{"compound": "Ti4S5Se2Te", "space_group": "P3m1", "system": "lattice fixed to that of Mo4S5Se2Te", "method": "r²SCAN+D3(BJ)", "density of states within about 0.4 eV of the Fermi level [states/eV per atom]": 0.458, "spin polarisation near the Fermi level [%]": 14.64, "largest spin moment on one atom [μB]": 0.495}
{"compound": "Mo2Co3Si4", "space_group": "Imm2", "method": "GGA-PBEsol", "formation energy [eV/atom]": -0.42}